DFT results

HSE06 on r2SCAN geometries gives InGaZnO4 (space group R3m) doped with 3.1×10²¹ cm⁻³ W on 25% of the Zn sites (crystal with separate Ga and Zn layers, neutral dopants in a periodic supercell, undoped r2SCAN lattice parameters, Cs site symmetry, without SOC) (remark: not checked against measurements; another form is close in energy, and other methods may prefer it; the valence band edge is ill-defined) a mean energy of the third-lowest majority-spin W d level in the conduction band (above the valence band edge) of 5.69 eV, a bottom of the third-lowest majority-spin W d level in the conduction band (above the valence band edge) of 5.52 eV, a top of the third-lowest majority-spin W d level in the conduction band (above the valence band edge) of 5.79 eV, a filling of the third-lowest majority-spin W d level in the conduction band of 0.0 % and a share on W of the third-lowest majority-spin W d level in the conduction band of 58 %.